* clean Si(001)-2×1, band of the scissor of GeH2 bonded to two Ge (mixed with the scissor of GeH2 bonded to Ge; one mode per cell) at the reacting site after the step Ge2H6(g) → Ge2H5* + H* (at neighbouring atoms of two dimers in one row (bare Si and bare Ge)), 2.4 nm² cell: r2SCAN+rVV10 (remark: not checked against measurements; the product may have lower forms) infrared intensity (per cell, field normal to the surface) 41 km/mol
* OH-terminated amorphous SiO2 (4.1 OH nm⁻²), band of the O-H stretch of hydrogen-bonded OH bonded to Si (the lower in wavenumber of 2 such; one mode per cell) at the reacting site before the step O-H* + O-MoCl4* → (O)2MoCl3* + HCl (earlier: MoCl5 binds at O-H and loses Cl as HCl), 1.5 nm² cell: rev-vdW-DF2 (remark: not checked against measurements; one small patch, and a learned potential made the glass) infrared intensity (per cell, field normal to the surface) 130 km/mol
* β-Si3N4(0001) with 6.0 NH2 and 6.0 NH per nm², band of the N-H stretch of weakly hydrogen-bonded NH bonded to two Si (one mode per cell) at the reacting site after the step N-H* + MoCl5 → N-MoCl4* + HCl, 1.5 nm² cell: r2SCAN+rVV10 (remark: not checked against measurements; other bonds also changed, which the equation doesn't show; the product may have lower forms) infrared intensity (per cell, field normal to the surface) 27 km/mol